DFT results

Calculations on an added chlorine atom in amorphous W2N (one simulation cell, energetically preferred site, four W atoms at 2.37, 2.46, 2.60 and 2.69 Å, ZPE neglected) with RPBE on rescaled r2SCAN geometries (remark: not checked against measurements; a most stable site has a host atom moved to another place, and a lower one may have been missed; a learned potential made the glass) yield an energy change per atom on dissolving from Cl2 gas into the most stable site of 0.93 eV.

With r2SCAN, we obtain for a Zn atom (bonded to 3 O; to 4 O without the defect; 1.77 Å from the defect) at an O vacancy with one H 3.0 Å away (charge -1; as H on metal; the missing O was bonded to 2 Ga and 1 Zn; the metals nearest to the vacant site are Zn at 1.8 Å, In at 2.0 Å, In at 2.5 Å, Ga at 3.3 Å and Ga at 3.5 Å) in non-crystalline In–Ga–Zn oxide with [In]:[Ga]:[Zn] = 2:3:1 (remark: not checked against measurements; a learned potential made the glass; metals trap two of the electrons, and in HSE06 such forms are almost never as stable as charge +1; includes a lasting rearrangement of the glass; without the cell's charged background, about 0.2 eV higher per unit of positive charge; with the core hole its sign may differ) an initial-state Zn 1s core-level shift (CLS) from the mean Zn binding energy in the defect-free film of 0.52 eV and an initial-state ΔBE(Zn 1s) vs. the same atom without the defect of 0.63 eV.

Calculations on the hydrolytic scission of the Si–N linkage of Si(OSiH3)3-NHSiH3, a molecular model of silicon oxynitride, facilitated by NH3 in aqueous medium (associative attack at 1 molar etchant, with 3 more water molecules included explicitly) with ωB97M-V/SMD//B3LYP-D4 (remark: this method missed its lab check) yield a ΔG(TS4) vs. separated reactants (Si–N cleavage, 25 °C) of 29.9 kJ/mol and a relative Gibbs energy of the post-reaction complex (25 °C, separated reactants as zero) of -2.7 kJ/mol.

With r2SCAN+rVV10//rev-vdW-DF2, we obtain for the reaction N2H4* → 2 NH2* on Ir(111) precovered with 2.5 Me-amd per nm² (1.61 nm² cell, Me-amd: N,N'-dimethylacetamidinate) (remark: not checked against measurements) a reaction energy E_rxn, non-interacting separate adsorbates of -1.05 eV.

Calculations on the reaction Ca-O + H2 → Ca-H + H-O of one molecule with one Ca-O bond in CaMgSi2O6 glass (for the bond with the lowest-energy transition state found) with r2SCAN+rVV10 (remark: barely checked against measurements; a learned potential made the glass; probably about 0.2 eV too low, to judge by coupled cluster on molecules; the search is unsure in glasses with a metal; the attacked bond doesn't fully break) yield a reaction barrier measured from the molecule's most stable state beside the bond of 0.91 eV.

With RPBE//rev-vdW-DF2, we obtain for the elementary step SiH2Cl2* → SiH2Cl* + Cl* on the Co/Si-terminated CoSi(100) surface precovered by 2.6 acac nm⁻² (1.56 nm² cell, acac: acetylacetonate) (remark: not checked against measurements; it may split as it lands) a reaction energy E_rxn, non-interacting separate adsorbates of 0.01 eV.

Calculations on a Zn atom (bonded to 4 O; 3.16 Å from the defect) at an O vacancy with one H 2.2 Å away (charge -1; as H on metal; the missing O was bonded to 1 Ga and 2 Zn; the metals nearest to the vacant site are In at 1.6 Å, In at 1.8 Å, Ga at 2.5 Å, Zn at 2.6 Å and Zn at 3.2 Å) in non-crystalline In–Ga–Zn oxide with [In]:[Ga]:[Zn] = 2:1:3 with HSE06 on r2SCAN geometries (remark: such values missed their lab check; a learned potential made the glass; the structure isn't a minimum in HSE06; metals trap two of the electrons, and in HSE06 such forms are almost never as stable as charge +1; includes a lasting rearrangement of the glass) yield a ⁶⁷Zn NQCC (C_Q) of 20.9 MHz.

Calculations on an extra Ru atom in amorphous SrTiO3 (charge +2, Fermi level at mid-gap, mean over cells' lowest sites) with r2SCAN (remark: not checked against measurements; a learned potential made the glass) yield a solution energy with respect to elemental bulk Ru of 1.61 eV and a solution energy relative to a free ruthenium atom of -4.66 eV.

Calculations on Zn at an Cu site in a-Cu50Zr50 (averaged over sites) with r2SCAN (remark: not checked against measurements; a learned potential made the glass; some hops end in hardly any well; only 1 site gave a value; sites were chosen for an easy hop of the host's atom) yield a vacancy-mediated migration barrier into an adjacent Cu vacancy of 0.29 eV.

With r2SCAN, we obtain for P bound to the Si vacancy in orthorhombic titanium monosilicide [Pnma] (remark: not checked against measurements) a log₁₀ c_v for 50% P trapping at 100 °C (c_v in vacancies per host atom) of -86.7, a log₁₀ c_v for 50% P trapping at 400 °C (c_v in vacancies per host atom) of -48.2 and a log₁₀ c_v for 50% P trapping at 800 °C (c_v in vacancies per host atom) of -30.4.

With r2SCAN + harmonic transition-state theory, we obtain for migration of the He interstitial in hexagonal palladium silicide [P-62m] (in the (001) plane, along the fastest axis) (remark: not checked against measurements) a log₁₀ D (D in m²/s) at 100 °C of -29.9, a log₁₀ D (D in m²/s) at 400 °C of -19.3, a log₁₀ D (D in m²/s) at 800 °C of -14.5, an activation energy for diffusion from the Arrhenius slope at 400 °C of 1.75 eV and a log10 D_0 (D_0 in m²/s, T = 400 °C) of -6.3.

Calculations on migration of the I interstitial in tetragonal iridium oxide [P42/mnm] with PBEsol on rescaled r2SCAN geometries (remark: not checked against measurements; the small cell strains the interstitial, raising its energy; in at least one functional the barrier is too small to resolve; reaching this path from the most stable site may cost more) yield a diffusion barrier along [001] without ZPE correction of -0.14 eV and a migration energy E_m along [001] including r2SCAN ZPE of -0.15 eV.

With r2SCAN ΔSCF on r2SCAN+rVV10 geometries, we obtain for a C atom (bonded to O and Co, and to O of the surface) of intact adsorbed Co(CO)3(NO) on HfO2(-111) (monoclinic, hydroxylated, 2.3 terminal OH nm⁻² + 2.3 bridging OH nm⁻²) (surface coverage 0.76 nm⁻²) (remark: not checked against measurements; a bond of the surface opens; less sure, as electrons probably drifted into a level that the hole pulls down) a ΔBE(C 1s) vs. C bonded to O and Co in Co(CO)3(NO)(g) of -1.46 eV and a ΔE_FS(C 1s) relative to C bonded to O and Co in gas-phase Co(CO)3(NO) of -1.73 eV.

With r2SCAN, we obtain for an O atom (bonded to 3 Ga; 3.84 Å from the defect) at an O vacancy holding two H (charge +2; as one H on metal and a hydroxyl; the missing O was bonded to 3 Ga; nearest metals Ga at 1.9 Å, Ga at 2.0 Å, Ga at 2.1 Å, Zn at 3.0 Å and Ga at 3.1 Å) in amorphous oxide of Ga and Zn in the atomic ratio 5:1 (remark: such values missed their lab check; a learned potential made the glass) a ¹⁷O quadrupole coupling C_Q (eQV_zz/h) of 3.43 MHz and a η_Q of 0.70.

With r2SCAN molecular dynamics, we obtain for the recoil ejection of Ru from the surface of bare RuAl(110) (kick along the outward normal to the Ru atom, which has 4 Ru-Ru and 6 Ru-Al bonds to the surface and is outermost, 1.00 nm² cell at 0 K, one trajectory after a recoil of 7.863 eV) a perpendicular kinetic energy E_⊥ of Ru at 153.13 fs of 0.63 eV and a perpendicular kinetic energy E_⊥ of Ru at 203.77 fs of 0.38 eV.

With r2SCAN, we obtain for substitutional Sn on the Ga site at the Ga-core 30° Shockley partial in cubic gallium arsenide [F-43m] (Burgers vector 1/6⟨112⟩, line along ⟨110⟩, glide plane (111), core structure: glide set, with its core atoms paired along the line, one defect per 16.0 Å of line) a nearest-neighbor distance of Sn at the dislocation core, charge state +1 of 2.57 Å, a Loewdin partial charge of the tin atom at the dislocation core, for overall defect charge +1 of 0.40 e, a distance r from the core center, most stable site, charge state +1 of 0.7 Å and an excess Voronoi volume, in the undecorated dislocation core, of the lowest-energy site for defect charge +1 of -1.0 %.